Calculated properties

clean (101) face of TiO<sub>2</sub> in the anatase structure, surface Ti atom (bonded to 5 O, and to N of the adsorbate; 0.8 Å below the adsorbate-free surface's top heavy atom; one of 2 alike) beside the adsorbed product of the step Hf(NMe2)4 → Hf(NMe2)3* + NMe2*, at a coverage of 0.86/nm² by r2SCAN ΔSCF on r2SCAN+rVV10 geometries (remark: its lab check passed, but had no case like this; the product may have lower forms; less sure, as electrons probably drifted into a level that the hole pulls down; less sure for a transition metal in a compound) → ΔBE(Ti 2p3/2) vs. the substrate peak -0.31 eV, Ti 2p3/2 XPS shift due to final-state effects, measured from the substrate's own peak -0.17 eV
TiSi<sub>2</sub>(001) (Strukturbericht C54, clean surface), surface Ti atom (bonded to 8 Si, and to S of the adsorbate; level with the adsorbate-free surface's top heavy atom) beside intact adsorbed H2S, at a coverage of 0.64/nm² by PBEsol ΔSCF on r2SCAN+rVV10 geometries (remark: its lab check passed, but had no case like this; the thin slab distorts; the surface is metastable, as it has a lower form; at best metastable, as a reacted form is lower) → ΔBE(Ti 2p3/2) vs. the substrate peak 0.46 eV
bare TiN(100), surface Ti atom (bonded to 5 N, and to O of the adsorbate; 0.5 Å above the adsorbate-free surface's top heavy atom; one of 3 alike) beside reacted O3 (split into 3 × O (on Ti)), coverage 0.86 per nm² by r2SCAN ΔSCF on r2SCAN+rVV10 geometries (remark: its lab check passed, but had no case like this; other products may be lower) → ΔBE(Ti 2p3/2) vs. the substrate peak 0.15 eV, initial-state contribution to the Ti 2p3/2 core-level shift relative to the substrate peak -0.87 eV, Ti 2p3/2 XPS shift due to final-state effects, measured from the substrate's own peak 1.02 eV